Calculated properties

1. FeHf2Mn3 (P63/mmc): DFT (PBEsol) C13 159.6 GPa, C33 351.9 GPa, C44 79.42 GPa, max. atomic spin moment m_s 1.129 μ_B, Poisson's ratio (Voigt–Reuss–Hill average) 0.333, longitudinal acoustic velocity (polycrystalline average) 4.716 km s⁻¹
2. AgCaSr (I4mm): optPBE-vdW C13 15.64 GPa, C33 37.24 GPa, C44 14.78 GPa, Poisson's ratio (Voigt–Reuss–Hill average) 0.290, longitudinal acoustic velocity (polycrystalline average) 3.199 km s⁻¹, polycrystalline transverse sound velocity 1.740 km s⁻¹
3. AlO6ScY2 (R-3): DFT (PBEsol) C13 60.50 GPa, C33 243.4 GPa, C44 61.14 GPa, Poisson's ratio (Voigt–Reuss–Hill average) 0.281, longitudinal acoustic velocity (polycrystalline average) 7.161 km s⁻¹, polycrystalline transverse sound velocity 3.955 km s⁻¹
4. NbNi8 (I4/mmm): DFT (PBEsol) C13 195.0 GPa, C33 306.1 GPa, C44 133.2 GPa, max. atomic spin moment m_s 0.146 μ_B, Poisson's ratio (Voigt–Reuss–Hill average) 0.322, longitudinal acoustic velocity (polycrystalline average) 6.149 km s⁻¹
5. CrRu5Al4 (P4/mmm): DFT (PBEsol) C13 168.1 GPa, C33 356.9 GPa, C44 140.1 GPa, max. atomic spin moment m_s 1.127 μ_B, Poisson's ratio (Voigt–Reuss–Hill average) 0.276, longitudinal acoustic velocity (polycrystalline average) 6.816 km s⁻¹
6. CsMnVCl6 (P312): DFT (PBEsol) C13 12.08 GPa, C33 24.37 GPa, C44 6.50 GPa, max. atomic spin moment m_s 4.352 μ_B, Poisson's ratio (Voigt–Reuss–Hill average) 0.318, longitudinal acoustic velocity (polycrystalline average) 3.246 km s⁻¹
7. NbTe8V3 (R-3m): rVV10 C13 15.06 GPa, C33 44.97 GPa, C44 9.41 GPa, max. atomic spin moment m_s 1.250 μ_B, Poisson's ratio (Voigt–Reuss–Hill average) 0.277
8. CuPtF6 (R-3): DFT (PBEsol) C13 36.47 GPa, C33 88.89 GPa, C44 14.98 GPa, max. atomic spin moment m_s 0.660 μ_B, Poisson's ratio (Voigt–Reuss–Hill average) 0.324, longitudinal acoustic velocity (polycrystalline average) 3.023 km s⁻¹